Computed values

O guest atom in an interstitial hole of the asymmetric 70° (10 -6 -4 1)/(8 -6 -2 -9) grain boundary of A3 (hcp) Ru, site at rank 130 of 137 in descending stability according to a machine-learned interatomic potential, solute atoms per area 0.99 nm⁻²
functional: PBEsol
remark: not checked against measurements
segregation energy relative to the most stable bulk Ru site (negative = bound): -0.19 eV